{"compound": "NaBiHf2O6", "space_group": "C2/m", "system": "Nb_Hf, 1 in 6", "method": "DFT-PBEsol", "energy of substitution [eV]": 2.72}
{"compound": "Na2LiTaS4", "space_group": "P-42m", "system": "Mo_Ta, 1 in 4", "method": "MACE-MPA-0 (machine-learned potential)", "energy of substitution [eV]": 2.19}
{"compound": "PdCoO2 delafossite", "system": "Li_Co, 1 in 7", "method": "r2SCAN+rVV10", "energy of substitution [eV]": -0.02}
{"compound": "ordered ZrIn0.5Al0.5", "space_group": "P4/mmm", "system": "Si_Al, 1 in 8", "method": "r2SCAN+SOC", "energy of substitution [eV]": -0.21}
{"compound": "Eu2OI2", "space_group": "Ibam", "system": "F_O, 1 in 6", "method": "SOGGA", "remark": "doubtful: it includes the strain energy of another functional's geometry", "energy of substitution [eV]": 0.38}
{"compound": "ordered Ga0.25Al0.75As", "space_group": "P3m1", "system": "Zn_Al (site 2 of 3), 1 in 12", "method": "DFT (LDA)", "remark": "doubtful: it includes the strain energy of another functional's geometry", "energy of substitution [eV]": 1.16}
{"compound": "Ca3ZnO", "space_group": "R-3m", "system": "Cl_O, 1 in 7", "method": "SevenNet-l3i5 (machine-learned potential)", "energy of substitution [eV]": 2.95}
{"compound": "Sr2IrPt3Al4", "space_group": "C222", "system": "Zn substituting for Pt (4-fold site), 1 in 9", "method": "DFT-HSE06", "energy of substitution [eV]": 2.56}
{"compound": "Ti2Ag", "space_group": "I4/mmm", "system": "Pb_Ag, 1 in 9", "method": "DFT-PBEsol", "energy of substitution [eV]": 0.19}
{"compound": "GeSi5", "space_group": "Amm2", "system": "C substituting for Ge, 1 in 12", "method": "MS0", "remark": "doubtful: it includes the strain energy of another functional's geometry", "energy of substitution [eV]": 1.62}
{"compound": "BaPdN", "space_group": "P42/mmc", "system": "O substituting for N, 1 in 8", "method": "DFT-r2SCAN", "energy of substitution [eV]": -2.98}
{"compound": "RhNi3Al4", "space_group": "P4/mmm", "system": "Co_Ni (site 1 of 2), 1 in 12", "method": "PET-OMat-S (machine-learned potential)", "energy of substitution [eV]": 0.16}
{"compound": "ordered CdS0.5Se0.5", "space_group": "P-4m2", "system": "Te_Se, 1 in 8", "method": "DFT-r2SCAN", "energy of substitution [eV]": 0.55}
{"compound": "Pt2BiTe3", "space_group": "P-3m1", "system": "In_Bi, 1 in 6", "method": "DFT-HSE06", "energy of substitution [eV]": -0.38}
{"compound": "Zr4GaN2S", "space_group": "P-6m2", "system": "Hf_Zr (site 2 of 2), 1 in 16", "method": "DFT-HSE06", "energy of substitution [eV]": 0.17}
{"compound": "L12 TaIr3", "system": "Rh_Ir, 1 in 24", "method": "optB88-vdW", "remark": "doubtful: it includes the strain energy of another functional's geometry", "energy of substitution [eV]": 0.08}
{"compound": "Al4Hf2NbC6", "space_group": "R-3m", "system": "vanadium-for-hafnium substitution, 1 in 8", "method": "DFT-r2SCAN", "remark": "doubtful", "energy of substitution [eV]": 2.21}
{"compound": "Pt2In3", "space_group": "P-3m1", "system": "Ir substituting for Pt, 1 in 12", "method": "DFT (LDA)", "remark": "doubtful: it includes the strain energy of another functional's geometry", "energy of substitution [eV]": 0.70}
{"compound": "SrYPb6", "space_group": "Fm-3m", "system": "Ga substituting for Pb, 1 in 24", "method": "DFT-r2SCAN", "energy of substitution [eV]": 0.29}
{"compound": "Cu3PSe4", "space_group": "I-42m", "system": "Sn substituting for P, 1 in 5", "method": "MACE-MPA-0 (machine-learned potential)", "energy of substitution [eV]": -0.99}
{"compound": "YIr2Si2", "space_group": "Cmme", "system": "Hf_Y, 1 in 6", "method": "LAK", "remark": "doubtful: it includes the strain energy of another functional's geometry", "energy of substitution [eV]": 1.09}
{"compound": "Ta4SiSe8", "space_group": "F-43m", "system": "As substituting for Si, 1 in 4", "method": "DFT-r2SCAN", "energy of substitution [eV]": 0.04}
{"compound": "LuAuSi", "space_group": "P-6m2", "system": "Ge substituting for Si, 1 in 8", "method": "DFT-r2SCAN", "energy of substitution [eV]": 0.05}
{"compound": "1T-SiTe2", "space_group": "P-3m1", "system": "Pb substituting for Si, 1 in 9", "method": "HSE06+D3(BJ)", "remark": "doubtful: it includes the strain energy of another functional's geometry", "energy of substitution [eV]": 0.53}